Simulation summary

Compound & System & Functional & Remark & Stable charge state across the 4H-SiC band gap [e] \\
\hline
Si dangling bond (backed by two C and one N) with added NH2 near the interface of nitrided SiO2 on 4H-SiC(11-20) & interface 1, 0.7 Å inside the 4H-SiC & r²SCAN & one site in one model; shallow levels aren't counted; a lower structure may be missing; its depth differs with its charge & 0.00 \\